| crystal | case | functional | remark | Gibbs energy of reaction at 25 °C [kJ/mol] |
|---|---|---|---|---|
| HCl + Sb(OH)₂(OSb(OH)₂) → SbCl(OH)₂ + Sb(OH)₃ (in water) | un-ionized molecules at 1 M in pure water, without explicit solvation | LC-ωPBE-D3(BJ)/SMD//B3LYP-D4 | checked against only a few measurements | -44.3 |
| aqueous reaction H3PO4 + Si(OSiH3)3(OP(O)(OH)2) → Si(OSiH3)2(OP(O)(OH)2)2 + SiH3(OH) | un-ionized molecules at 1 M in pure water, without explicit solvation | r2SCAN-D4/SMD//B3LYP-D4 | checked against only a few measurements | -6.6 |
| aqueous reaction H11N5Si3 (SMILES N[Si]1(N)N[SiH2]N[SiH2]N1) + H2O → Si(OH)(NH2)2(NHSiH2NHSiH2NH2) | un-ionized molecules at 1 M in pure water, without explicit solvation | PBE0-D3(BJ)/SMD//B3LYP-D4 | checked against only a few measurements | -30.7 |
| reaction HF + [SiH₂(OH)(BH₃)]⁻ → SiH₂F(OH) + [BH₄]⁻ in aqueous solution | un-ionized molecules at 1 M in pure water, without explicit solvation | PBE0-D3(BJ)/SMD//B3LYP-D4 | ωB97M-V favors borates' fluorination far too much, to judge by measurements; the continuum hydrates HF too weakly; continuum solvation is poor at so high a charge | -119.8 |
| CH₃C(O)OOH + GeH₃(GeH₃) reaction yielding CH₃COOH + GeH₂(OH)(GeH₃) in water | un-ionized molecules at 1 M in pure water, without explicit solvation | r2SCAN-D4/SMD//B3LYP-D4 | checked against only a few measurements | -343.2 |
| the aqueous reaction H2O + Mo(O)2(OH)(OMo(O)2(OH)) → Mo(O)2(OH)2 + Mo(O)2(OH)2 | undissociated molecules at 1 mol/L in pure water, no explicit solvent | DLPNO-CCSD(T)/CBS//B3LYP-D4 plus ωB97M-V/SMD solvation | checked against only a few measurements | 15.6 |
| H₂O₂ + Si(OH)(SiH₃)₂(OSiH₃) reaction yielding H₂O + Si(OH)(SiH₃)(OSiH₃)₂ in water | un-ionized molecules at 1 M in pure water, without explicit solvation | r2SCAN-D4/SMD//B3LYP-D4 | checked against only a few measurements | -535.3 |
| aqueous reaction CH3C(O)OOH + H16Si10 (SMILES [SiH2]1[SiH]2[SiH2][SiH]3[SiH2][SiH]1[SiH2][SiH]([SiH2]2)[SiH2]3) → CH3COOH + H16OSi10 (SMILES O1[SiH2][SiH]2[SiH2][SiH]3[SiH2][SiH]1[SiH2][SiH]([SiH2]2)[SiH2]3) | un-ionized molecules at 1 M in pure water, without explicit solvation | ωB97M-V/C-PCM//B3LYP-D4 | checked against only a few measurements | -466.9 |
| H₂O + Si(OH)(PH₂)(SiH₃)₂ reaction yielding Si(OH)₂(PH₂)(SiH₃) + SiH₄ in water | un-ionized molecules at 1 M in pure water, without explicit solvation | ωB97M-V/C-PCM//B3LYP-D4 | checked against only a few measurements | -111.3 |
| reaction CH₃COOH + Ge(OH)₃(OSiH₃) → Ge(OH)₃(OC(O)(CH₃)) + SiH₃(OH) in aqueous solution | un-ionized molecules at 1 M in pure water, without explicit solvation | r2SCAN-D4/SMD//B3LYP-D4 | checked against only a few measurements | 11.3 |
| the aqueous reaction SiF3(N(SiH3)2) + NH2OH → SiF3(ONH2) + SiH3(NHSiH3) | undissociated molecules at 1 mol/L in pure water, no explicit solvent | DLPNO-CCSD(T)/CBS//B3LYP-D4 plus ωB97M-V/SMD solvation | checked against only a few measurements | -22.2 |
| formation of Mo(O)₂(OH)(OC(O)(CH₃)) and Mo(O)₂(OH)₂ from Mo(O)₂(OH)(OMo(O)₂(OH)) and CH₃COOH in water | un-ionized molecules at 1 M in pure water, without explicit solvation | PBE0-D3(BJ)/SMD//B3LYP-D4 | checked against only a few measurements | 33.3 |